Simulation summary

Calculations on Sc4GeC2Sb [No. 187] with r2SCAN meta-GGA yield a band centre from the Fermi level (filled shells, C 2p) of -2.11 eV, an electrons per atom (filled shells, Sb 5s) of 1.7, a band centre from the Fermi level (filled shells, Sb 5s) of -9.63 eV, an electrons per atom (filled shells, Sb 5p) of 3.6 and a band centre from the Fermi level (filled shells, Sb 5p) of -3.17 eV.

With r2SCAN meta-GGA, we obtain for CaNpO2(SeO3)2 [No. 2] a volume of 15 Å³ per atom.